With HISS, we obtain for GeS2 (I-42d) (-1.5% biaxial strain in the (001) plane) a calculated minimum direct energy gap of 4.550 eV, a strain energy of 0.633 meV atom⁻¹ and a half-trace of the in-plane stress tensor (compression negative) of -0.286 GPa. With r²SCAN+D3(BJ), we obtain for sulfur(IV) oxide (SO2) (P212121) (+3% [001]/[010] shear strain) a calculated minimum direct energy gap of 3.182 eV.